HSE06 gives Mg_In near the a-HfO2/a-In3GaZn2O8 interface (d_int = 3.2 Å (in a-In3GaZn2O8, from interface #1)) (remark: one site in one model; a metastable level; the glass itself may hold the carrier; this method missed its lab check) a trap energy E_T − E_V for the +1/0 transition, with respect to the a-In3GaZn2O8 valence band of 1.48 eV and a trap energy E_T − E_V for the 0/-1 transition, with respect to the a-In3GaZn2O8 valence band of 0.71 eV.